We ran r²SCAN molecular dynamics on a struck Sb lattice atom in antimony(III) telluride (Sb2Te3) (tetradymite structure, 6-fold coordinated by Te, 140-atom supercell at 0 K, r2SCAN+rVV10 lattice constants, recoil ~3° from [11-20] and 43° from a bond direction, impact parameter 0.2 Å with the Sb atom 4.3 Å ahead, single trajectory at 7.57 eV recoil energy) and found that its potential energy over the perfect crystal's (at 865.28 fs) is 4.12 eV.